DFT-r2SCAN run on BaGe5 [Imma] finished: plasma frequency = 4.84 eV, rms Fermi velocity = 9.63 ×10⁵ m/s, resistivity times mean free path = 21.8 ×10⁻¹⁶ Ω m², lowest plasma frequency = 1.81 eV, highest plasma frequency = 7.73 eV, resistivity times mean free path along best axis = 9.03 ×10⁻¹⁶ Ω m²
DFT-r2SCAN run on La2Pt5Si [Imm2] finished: plasma frequency = 4.05 eV, rms Fermi velocity = 7.42 ×10⁵ m/s, resistivity times mean free path = 23.0 ×10⁻¹⁶ Ω m², lowest plasma frequency = 2.21 eV, highest plasma frequency = 4.78 eV, resistivity times mean free path along best axis = 16.7 ×10⁻¹⁶ Ω m²
r2SCAN+rVV10 run on SnInSe2 [I4mm] finished: plasma frequency = 3.86 eV, rms Fermi velocity = 7.27 ×10⁵ m/s, resistivity times mean free path = 24.8 ×10⁻¹⁶ Ω m², lowest plasma frequency = 2.97 eV, highest plasma frequency = 4.24 eV, resistivity times mean free path along best axis = 20.8 ×10⁻¹⁶ Ω m²
r2SCAN+rVV10 run on Bi2RhLa [P4/nmm] finished: plasma frequency = 4.27 eV, rms Fermi velocity = 5.91 ×10⁵ m/s, resistivity times mean free path = 17.5 ×10⁻¹⁶ Ω m², lowest plasma frequency = 2.87 eV, highest plasma frequency = 4.83 eV, resistivity times mean free path along best axis = 14.2 ×10⁻¹⁶ Ω m²
DFT-r2SCAN run on AlZnPtRh [F-43m] finished: plasma frequency = 5.78 eV, rms Fermi velocity = 5.56 ×10⁵ m/s, resistivity times mean free path = 11.8 ×10⁻¹⁶ Ω m²
DFT-r2SCAN run on Ba2YbCu3O7 [Pmmm] finished: plasma frequency = 2.19 eV, rms Fermi velocity = 3.47 ×10⁵ m/s, resistivity times mean free path = 37.5 ×10⁻¹⁶ Ω m², lowest plasma frequency = 0.41 eV, highest plasma frequency = 3.28 eV, resistivity times mean free path along best axis = 17.7 ×10⁻¹⁶ Ω m²
DFT-r2SCAN run on CuNi2Sc3 [P4/mmm] finished: plasma frequency = 5.68 eV, rms Fermi velocity = 5.49 ×10⁵ m/s, resistivity times mean free path = 8.56 ×10⁻¹⁶ Ω m², lowest plasma frequency = 4.83 eV, highest plasma frequency = 6.06 eV, resistivity times mean free path along best axis = 7.65 ×10⁻¹⁶ Ω m²
DFT-r2SCAN run on Zr3ON [R-3] finished: plasma frequency = 2.93 eV, rms Fermi velocity = 3.06 ×10⁵ m/s, resistivity times mean free path = 18.7 ×10⁻¹⁶ Ω m², lowest plasma frequency = 2.60 eV, highest plasma frequency = 3.51 eV, resistivity times mean free path along best axis = 13.1 ×10⁻¹⁶ Ω m²
DFT-r2SCAN run on Pd3Mg2Sr [P6/mmm] finished: plasma frequency = 5.24 eV, rms Fermi velocity = 8.09 ×10⁵ m/s, resistivity times mean free path = 15.3 ×10⁻¹⁶ Ω m², lowest plasma frequency = 4.01 eV, highest plasma frequency = 7.08 eV, resistivity times mean free path along best axis = 9.42 ×10⁻¹⁶ Ω m²
DFT-r2SCAN run on Au4Cu3Mg [Pmma] finished: plasma frequency = 6.94 eV, rms Fermi velocity = 10.2 ×10⁵ m/s, resistivity times mean free path = 10.9 ×10⁻¹⁶ Ω m², lowest plasma frequency = 6.80 eV, highest plasma frequency = 7.11 eV, resistivity times mean free path along best axis = 10.2 ×10⁻¹⁶ Ω m²
DFT-r2SCAN run on ZnAg4Mg3 [I4/mmm] finished: plasma frequency = 8.22 eV, rms Fermi velocity = 13.2 ×10⁵ m/s, resistivity times mean free path = 9.78 ×10⁻¹⁶ Ω m², lowest plasma frequency = 8.03 eV, highest plasma frequency = 8.32 eV, resistivity times mean free path along best axis = 9.53 ×10⁻¹⁶ Ω m²
DFT-r2SCAN run on Mg3AuBi [P21/m] finished: plasma frequency = 4.25 eV, rms Fermi velocity = 7.23 ×10⁵ m/s, resistivity times mean free path = 20.8 ×10⁻¹⁶ Ω m², lowest plasma frequency = 3.60 eV, highest plasma frequency = 4.76 eV, resistivity times mean free path along best axis = 16.6 ×10⁻¹⁶ Ω m²